DFT results

1. WSi2C3 (P3m1), N substituting for C (site 4 of 6), 1 in 24: DFT (PBE) DOS near EF (about ±0.4 eV) 0.310 states/eV per atom
2. C₂TaV (R-3m), W_V defect, 25% W substitution: PBE+rVV10L DOS near EF (about ±0.4 eV) 0.404 states/eV per atom